According to DFT-PBE, MgCdZn4O6 (Cm) (-2.4% uniaxial strain along [010], other dimensions held) has a mean nearest-neighbour distance of 1.995 angstrom, a min. Mg–1NN distance of 1.934 angstrom and a distance from magnesium to the furthest atom in its first coordination sphere of 1.995 angstrom.